DFT results

Formula  System  Method  Remark  Result
hydroxylated α-cristobalite SiO2(101) (single silanols, 4.9 OH/nm²)  S atom (in a molecule with no bond to the surface; bonded to 3 O and C) of intact adsorbed MeSO3H, coverage 0.61 per nm²  HSE06 ΔSCF on r2SCAN+rVV10 geometries  its lab check passed, but had no case like this  S 2p3/2 core-level binding energy (CLBE, from the surface's pre-adsorption vacuum level, aligned to one measured peak) 174.55 eV
zinc-blende ZnS(110), with one H2S for each top Zn, a third of them split into SH and H  surface S atom (bonded to H and Zn, and to Hf of the adsorbate; 0.1 Å below the adsorbate-free surface's top heavy atom) beside the adsorbed product of the step S-H* + Hf(NMe2)4 → S-Hf(NMe2)3* + HNMe2, coverage 0.82 per nm²  HSE06 ΔSCF on r2SCAN+rVV10 geometries  its lab check passed, but had no case like this; the surface is metastable, as it has a lower form; the product may have lower forms  S 2p3/2 core-level binding energy (CLBE, from the surface's pre-adsorption vacuum level, aligned to one measured peak) 167.21 eV; EB(S 2p3/2) − EB(substrate S 2p3/2) 0.85 eV